Calculated properties

compound	case	method	remark	binding energy against the free atom (positive if bound) [eV]
single Cu adatom on Si(100)-(2×1), with one OH and one H on each dimer, and every OH on the same side of the row	no reaction with the surface	HSE06+D3(BJ)//r2SCAN+rVV10	the same calculation in r2SCAN+rVV10 missed its lab check; an atom lies within the surface	1.83
single Mo adatom on α-cristobalite SiO2(101) with 4.9 single silanols per nm²	no reaction with the surface	DFT-PBEsol	the same calculation in r2SCAN+rVV10 missed its lab check; rests on an intact structure that is metastable against reacting with the surface	0.30